r²SCAN+rVV10 gives the band of the bend of OH bonded to Si (mixed with the Si-O stretch of OH bonded to Si; the lower in wavenumber of 2 such; one mode per cell) at the reacting site before the step O-HfCl3* + tBuOH → O-HfCl2(OtBu)* + HCl (earlier: HfCl4 binds at O-H and loses Cl as HCl) on low-cristobalite SiO2(101) (single-silanol coverage: 4.9 nm⁻²) (cell covering 1.6 square nanometres) a relative weight of the specified vibration in the band of 70 %.
r²SCAN+rVV10 gives the band of the Si-O stretch of O bonded to Hf and Si (mixed with the Hf-O stretch of O bonded to Hf and Si; one mode per cell) at the reacting site after the step O-H* + Hf(NEtMe)4 → O-Hf(NEtMe)3* + HNEtMe on Si(100)-(2×1) surface made up of H–Si–Si–OH dimers with all OH groups on one side of the row (cell covering 1.2 square nanometres) (remark: the product may have lower forms) a relative weight of the specified vibration in the band of 62 %.